Simulation summary

Task: estimate the r²SCAN molecular dynamics result for the recoil ejection of O from the surface of rearranged form of α-cristobalite SiO2(101) with NH2 (kick along the outward normal to the O atom, which has 2 O-Si bonds to the surface and lies 2.29 Å below the highest atom, 1.63 nm² cell at 0 K, one trajectory after a recoil of 12.33 eV).
Answer: potential energy change at 56.78 fs 10.04 eV, potential energy change at 70.28 fs 9.72 eV and potential energy change at 83.78 fs 9.42 eV